- zircon scandium vanadate, temperature: 1200: PET-MAD corrected by r2SCAN, by classical dynamics at 300 K linear thermal expansion coefficient at 300 K from molecular dynamics with a DFT-corrected potential 8.2 ppm/°C